According to PET-OMat-S+D3(BJ) (machine-learned potential), Ag2ScAlO4 (space group P-6m2) (2/2 superlattice) has a polycrystalline shear modulus in the Voigt-Reuss-Hill approximation of 36.71 GPa, a VRH Young's modulus of 101.2 GPa and a Voigt-Reuss-Hill Poisson ratio ν_VRH of 0.378.

At the MACE-MPA-0+D3(BJ) (machine-learned potential) level, LiNbOsPb (space group F-43m) shows a polycrystalline shear modulus in the Voigt-Reuss-Hill approximation of 48.66 GPa, a VRH Young's modulus of 134.4 GPa, a single-crystal elastic constant C11 of 229.8 GPa, a single-crystal elastic constant C12 of 168.1 GPa, a single-crystal elastic constant C44 of 66.02 GPa and a Voigt-Reuss-Hill Poisson ratio ν_VRH of 0.381.

According to PET-OMAD-S+D3(BJ) (machine-learned potential), Cu2HgCl2Br2 (space group C2) has a polycrystalline shear modulus in the Voigt-Reuss-Hill approximation of 5.43 GPa, a VRH Young's modulus of 15.18 GPa, a Voigt-Reuss-Hill Poisson ratio ν_VRH of 0.399, an isotropic aggregate V_P of 2.373 km s⁻¹, a polycrystalline transverse sound velocity of 0.974 km s⁻¹ and a Debye temperature (elastic) of 115.2 K.

According to DFT-PBEsol, Mg2MnHgTe4 (space group P3m1) (remark: not the ground state) has a polycrystalline shear modulus in the Voigt-Reuss-Hill approximation of 11.51 GPa, a VRH Young's modulus of 31.46 GPa, a single-crystal elastic constant C11 of 56.84 GPa, a single-crystal elastic constant C12 of 34.26 GPa, a single-crystal elastic constant C13 of 27.80 GPa and a single-crystal elastic constant C33 of 60.36 GPa.

At the MACE-MPA-0 (machine-learned potential) level, PtSbTe (space group Pmn2_1) shows a polycrystalline shear modulus in the Voigt-Reuss-Hill approximation of 32.64 GPa, a VRH Young's modulus of 86.90 GPa, a Voigt-Reuss-Hill Poisson ratio ν_VRH of 0.331, an isotropic aggregate V_P of 3.646 km s⁻¹, a polycrystalline transverse sound velocity of 1.832 km s⁻¹ and a Debye temperature (elastic) of 208.4 K.

At the PET-OMAD-S (machine-learned potential) level, ordered Ge0.125Si0.875 (space group Cmm2) shows a polycrystalline shear modulus in the Voigt-Reuss-Hill approximation of 35.93 GPa, a VRH Young's modulus of 93.64 GPa, a Voigt-Reuss-Hill Poisson ratio ν_VRH of 0.303, a Vickers hardness (empirical model) of 5.425 GPa, an isotropic aggregate V_P of 6.985 km s⁻¹ and a polycrystalline transverse sound velocity of 3.713 km s⁻¹.

At the DFT-PBEsol level, ordered CuHgInTe0.5S2.5 (space group P1) shows a polycrystalline shear modulus in the Voigt-Reuss-Hill approximation of 21.14 GPa, a VRH Young's modulus of 57.17 GPa, a maximum zone-centre phonon frequency ω_max of the modelled cell of 313.6 cm-1, a mixing energy relative to CuHgInTe3 and CuHgInS3 in the Cm structure of 14.94 meV/atom, a Voigt-Reuss-Hill Poisson ratio ν_VRH of 0.352 and an isotropic aggregate V_P of 3.885 km s⁻¹.

According to hybrid DFT (HSE06), Ca2AuCuP2 (space group P-6m2) has a polycrystalline shear modulus in the Voigt-Reuss-Hill approximation of 44.77 GPa, a VRH Young's modulus of 112.1 GPa, a single-crystal elastic constant C11 of 177.2 GPa, a single-crystal elastic constant C12 of 70.93 GPa, a single-crystal elastic constant C13 of 32.39 GPa and a single-crystal elastic constant C33 of 97.21 GPa.

According to MACE-MPA-0 (machine-learned potential), Na2CdGeS4 (space group I-42m) has a polycrystalline shear modulus in the Voigt-Reuss-Hill approximation of 7.57 GPa, a VRH Young's modulus of 21.14 GPa, a single-crystal elastic constant C11 of 43.67 GPa, a single-crystal elastic constant C12 of 28.45 GPa, a single-crystal elastic constant C13 of 15.93 GPa and a single-crystal elastic constant C33 of 106.9 GPa.

According to PET-OMat-S (machine-learned potential), ordered Cs0.75Rb0.25I (space group Cmmm) has a polycrystalline shear modulus in the Voigt-Reuss-Hill approximation of 3.97 GPa, a VRH Young's modulus of 10.28 GPa, a Voigt-Reuss-Hill Poisson ratio ν_VRH of 0.296, an isotropic aggregate V_P of 1.977 km s⁻¹, a polycrystalline transverse sound velocity of 1.064 km s⁻¹ and a Debye temperature (elastic) of 90.96 K.

According to PET-OMAD-S (machine-learned potential), CuPd2 (space group I4/mmm) has a polycrystalline shear modulus in the Voigt-Reuss-Hill approximation of 50.81 GPa, a VRH Young's modulus of 139.2 GPa, a single-crystal elastic constant C11 of 260.3 GPa, a single-crystal elastic constant C12 of 111.7 GPa, a single-crystal elastic constant C13 of 167.8 GPa and a single-crystal elastic constant C33 of 195.9 GPa.

According to SevenNet-l3i5 (machine-learned potential), Y10BC (space group C2/m) has a polycrystalline shear modulus in the Voigt-Reuss-Hill approximation of 16.05 GPa, a VRH Young's modulus of 42.99 GPa, a maximum zone-centre phonon frequency ω_max of the modelled cell of 428.6 cm-1, a Voigt-Reuss-Hill Poisson ratio ν_VRH of 0.339, an isotropic aggregate V_P of 3.822 km s⁻¹ and a polycrystalline transverse sound velocity of 1.885 km s⁻¹.

According to PET-OMAD-S (machine-learned potential), AgZnInTe2Se (space group P1) has a polycrystalline shear modulus in the Voigt-Reuss-Hill approximation of 16.59 GPa, a VRH Young's modulus of 44.46 GPa, a maximum zone-centre phonon frequency ω_max of the modelled cell of 217.3 cm-1, a mixing energy relative to AgZnInTe3 and AgZnInSe3 in the Cm structure of 5.173 meV/atom, a Voigt-Reuss-Hill Poisson ratio ν_VRH of 0.340 and an isotropic aggregate V_P of 3.414 km s⁻¹.

According to PET-OMAD-S (machine-learned potential), 2H-AuAlO2 (space group P63/mmc) has a polycrystalline shear modulus in the Voigt-Reuss-Hill approximation of 81.44 GPa, a VRH Young's modulus of 213.2 GPa, a single-crystal elastic constant C11 of 309.5 GPa, a single-crystal elastic constant C12 of 97.72 GPa, a single-crystal elastic constant C13 of 102.6 GPa and a single-crystal elastic constant C33 of 483.1 GPa.

According to DFT-PBEsol, ordered Cd0.5Hg0.25Zn0.25Te (space group Amm2) has a polycrystalline shear modulus in the Voigt-Reuss-Hill approximation of 15.80 GPa, a VRH Young's modulus of 42.24 GPa, a Voigt-Reuss-Hill Poisson ratio ν_VRH of 0.337, an isotropic aggregate V_P of 3.174 km s⁻¹ and a polycrystalline transverse sound velocity of 1.574 km s⁻¹.

According to MACE-MPA-0 (machine-learned potential), V2ZnN (space group P6_3/mmc) has a polycrystalline shear modulus in the Voigt-Reuss-Hill approximation of 82.46 GPa, a VRH Young's modulus of 213.3 GPa, a single-crystal elastic constant C11 of 251.1 GPa, a single-crystal elastic constant C12 of 101.1 GPa, a single-crystal elastic constant C13 of 141.4 GPa and a single-crystal elastic constant C33 of 301.7 GPa.